Computed values

Crystal	Symmetry	Case	Theory	Total magnetic moment per atom [μB per atom]
ZrCo₂Ni₄	-	(101) slab, about 11 Å thick (on the ordered crystal's own axes), with Pd for the outermost Ni	r2SCAN	0.7
hexagonal GdPtP	P6̄m2	-	PBEsol	2.4